r2SCAN+rVV10 gives La<sub>2</sub>BiTe (I4<sub>1</sub>/amd) a calculated band gap of 0.00 eV. r²SCAN predicts that CaRhAl<sub>5</sub> (P4/mmm) has an interband ε2 (3 eV) of 13 and an interband ε2 (5 eV) of 9.0. r²SCAN gives ScZr<sub>2</sub>TaO (P4/mmm) a field gradient Vzz (Sc) of -1.33 ×10²¹ V/m², a field gradient's asymmetry (Sc) of 0.00, a quadrupole coupling size (Sc) of 7.05 MHz, a highest NQR line (Sc) of 1.51 MHz, a field gradient Vzz (Zr) of -2.72 ×10²¹ V/m² and a field gradient's asymmetry (Zr) of 0.26. r²SCAN gives LaRhS (P-6m2) a reflectance (450 nm) of 40 %, a reflectance (550 nm) of 47 %, a reflectance (633 nm) of 47 % and a reflectance (650 nm) of 48 %. r²SCAN gives Ag<sub>4</sub>SnP<sub>10</sub> (R3m) a mean Bader charge (Ag) of 0.14 e, a mean Bader charge (Sn) of 0.79 e and a mean Bader charge (P) of -0.13 e. r²SCAN predicts that Fr<sub>4</sub>RhO<sub>5</sub> (I4) has a nearest neighbours (Rh–O) of 1.83 Å and a nearest neighbours (Fr–O) of 2.93 Å. r2SCAN+rVV10 predicts that Y<sub>6</sub>SiTe<sub>3</sub>Se<sub>2</sub> (C2/m) (remark: metallic, and in good metals electrons carry most of the heat) has a bulk over shear modulus of 1.67, a longitudinal sound speed of 4.74 km/s, a transverse sound speed of 2.73 km/s, a mean sound speed of 3.04 km/s, a Debye temperature of 303 K and a minimum lattice thermal conductivity of 0.64 W/(m K). r²SCAN gives Mg<sub>4</sub>PtAg (C2/m) an electrons per atom (filled shells, Pt 5d) of 9.5, a band centre from the Fermi level (filled shells, Pt 5d) of -3.33 eV, an electrons per atom (filled shells, Ag 4d) of 9.9 and a band centre from the Fermi level (filled shells, Ag 4d) of -5.41 eV. r²SCAN gives Fe<sub>3</sub>GaAl (R-3m) a volume of 13.7 Å³ per atom. r²SCAN gives MgHfFe<sub>4</sub> (F-43m) a sizes of spin moments (with spin-orbit coupling, Mg) of 0.16 μB, a sizes of spin moments (with spin-orbit coupling, Hf) of 0.62 μB, a sizes of spin moments (with spin-orbit coupling, Fe) of 2.52 μB and a net spin moment (with spin-orbit coupling) of 8.31 μB per formula unit. r²SCAN gives the 99Ru Mössbauer spectrum of MgRu2Ga2 (P4/mbm) an isomer shift against Ru metal (Ru) of -0.68 mm/s, a quadrupole coupling (Ru) of -0.22 mm/s, a field gradient Vzz (Ru) of -2.85 ×10²¹ V/m² and a field gradient's asymmetry (Ru) of 0.02. r2SCAN+rVV10 predicts that C<sub>12</sub>H<sub>10</sub>Cl<sub>2</sub>CuN<sub>2</sub>O<sub>5</sub> (P-1) has a magnetic moment of 0.03 μB per atom.